With DFT (PBEsol), we obtain for a (100)-oriented NiS$_{2}$ surface (space group Pnnm, no. 58) (t$_{film}$ = 18.1 Å) a density of states N(E) averaged over approximately E$_{F}$ ± 0.2 eV of 0.687 states/eV per atom.